Computed values

[rVV10+SOC] (001) K2TlCl3 surface (Immm, No. 71), 20.0 Å film: E_surf = 0.37 J m-2
[HSE06] (010) Ru2AgCu3 surface (Amm2, No. 38), 7.5 Å film: mean density of states in a window of roughly ±0.2 eV centred on EF = 0.338 states/eV per atom
[r2SCAN+D3(BJ)-ATM] ZnCN2 (C2, No. 5), Ga(C) defect, 1 in 8 (remark: doubtful: it includes the strain energy of another functional's geometry): substitutional energy = 3.71 eV
[HSEsol] (100) RhNi surface (I4_1/amd, No. 141), 7.2 Å film (remark: doubtful: the cells may be in different spin or electronic states, so their differences needn't come from the stated change): electron work function = 5.24 eV
[HSE06] Co4Ga3Ge (P4/mmm), (110) surface, 4.0 Å film: calculated band gap = 0.00 eV
[r2SCAN+rVV10] Ge4SSe3 (Pm), neutral S vacancy (site 1 of 2), 32-atom cell, from the pure elements: formation energy E_f = 2.74 eV
[GGA-PBEsol] Mg4ScRh5 (P4/mmm, No. 123): cell volume per atom = 14.9 Å3/atom
[r²SCAN] Ba7SrIr2S12 (R32): cell volume per atom = 26.8 Å3/atom
[r2SCAN+rVV10] ordered Cd0.75Hg0.25Te (I-42m, No. 121), Bi(Te) defect, 1 in 16 (remark: doubtful): total spin moment ms of the cell = 0.333 μB, max. atomic spin moment ms = 0.091 μB
[r²SCAN] PdSe (R3m), (11-20) surface, 10.6 Å film: mean density of states in a window of roughly ±0.2 eV centred on EF = 0.453 states/eV per atom
[MVS] Ca2Al2O5 (Ima2, No. 46), Re(Al) defect (4-fold site), 1 in 8: total spin moment ms of the cell = 1.988 μB, max. atomic spin moment ms = 1.453 μB
[GGA-PBEsol] (100) Ag2Zn2Sn surface (P4/mbm, No. 127), 11.7 Å film: E_surf = 0.77 J m-2
[HSE06] (010) CdSnO3 surface (P2_1/m, No. 11), 6.5 Å film: E_surf = 1.05 J m-2
[r2SCAN+D3(BJ)] Y5TiN6 (C2/m, No. 12), O(N) defect (site 1 of 2), 1 in 18: mean density of states in a window of roughly ±0.4 eV centred on EF = 0.206 states/eV per atom
[r2SCAN+D3(BJ)] MgPd5Al4 (P4/mmm), (110) surface, 4.3 Å film (remark: doubtful): mean density of states in a window of roughly ±0.2 eV centred on EF = 0.440 states/eV per atom
[r²SCAN] Ag3AsS4 (Pmn2_1, No. 31), Ga(As) defect, 1 in 4: length of lattice vector a = 7.794 angstrom, length of lattice vector b = 6.945 angstrom, unit-cell edge length c = 6.655 angstrom, mean distance between the dopant and its 4 nearest neighbours = 2.269 angstrom, change in average atomic volume = -0.419 %
[GGA-PBEsol] GaAl4P4As (Cm, No. 8), V(P)^{0} defect (site 1 of 4), 30-atom cell (remark: doubtful: the moment doesn't fit the electron count, so bands are partly filled on this k-mesh): total spin moment ms of the cell = 0.765 μB, max. atomic spin moment ms = 0.038 μB
[r²SCAN] Pd4Pt4In (I4/mmm): θD from elastic constants = 262.6 K
[GGA-PBEsol] Sc2CrH6 (Fm-3m), (111) surface, 15.0 Å film: valence band maximum below the vacuum level = 3.06 eV
[r2SCAN+SOC] (100) CaHf2Ir2 surface (I4/mmm, No. 139), 8.8 Å film: electron work function = 3.49 eV
[r2SCAN+D3(BJ)+SOC] SrCaAuAl (Amm2), (110) surface, 7.8 Å film: mean density of states in a window of roughly ±0.2 eV centred on EF = 0.691 states/eV per atom
[AM05] TaSnSSe3, sheet (remark: doubtful): electron work function = 5.12 eV
[r²SCAN] Ti4RuNi3 (P4/mmm), Co substituting for Ni (site 2 of 3), 1 in 12 (remark: doubtful: the cells may be in different spin or electronic states, so their differences needn't come from the stated change): length of lattice vector a = 4.290 angstrom, unit-cell edge length c = 5.944 angstrom, mean distance between the dopant and its 8 nearest neighbours = 2.612 angstrom, change in average atomic volume = 0.292 %
[r²SCAN] Rb3PtO4 (I4/mmm, No. 139), Rb(i)^{0} defect, 32-atom cell: largest displacement of a host atom = 1.385 angstrom